Calculated properties

- a single Nb adatom at a close-packed step of Ir(100): transition-state theory on RPBE with r²SCAN+rVV10's prefactor (remark: the same calculation in r2SCAN+rVV10 missed its lab check on barriers) hopping rate per path along the step edge, at its foot, at 25 °C 0.0014 s⁻¹, hopping rate per path along the step edge, at its foot, at 100 °C 1.9 s⁻¹, hopping rate per path along the step edge, at its foot, at 250 °C 6700 s⁻¹, hopping rate per path along the step edge, at its foot, at 400 °C 620000 s⁻¹
- stepped Pt(100) surface with a single Nb adatom at a close-packed step: transition-state theory on RPBE with r²SCAN+rVV10's prefactor (remark: the same calculation in r2SCAN+rVV10 missed its lab check on barriers; the adatom is metastable, as it's lower once it enters or rearranges the surface) hopping rate per path along the step edge, at its foot, at 25 °C 0.00027 s⁻¹, hopping rate per path along the step edge, at its foot, at 100 °C 0.50 s⁻¹, hopping rate per path along the step edge, at its foot, at 250 °C 2600 s⁻¹, hopping rate per path along the step edge, at its foot, at 400 °C 310000 s⁻¹